DFT results

ordered MgSn0.25Ge0.25Si0.5N2 (P1, No. 1), +1% uniaxial strain along [001]
functional: HSE06+D3(BJ)
computed direct band gap: 4.165 eV

PbMn5SeTe5 (P3m1, No. 156)
functional: MACE-MPA-0 (machine-learned potential)
remark: without LO-TO splitting
highest optical phonon frequency at Γ: 207 cm^-1